ordered CdAs1.5P0.5 (C2); r²SCAN; Tr(κL)/3 at 300 K 3.688 W m-1 K-1; κl,avg (300 K, no isotope scattering) 3.719 W m-1 K-1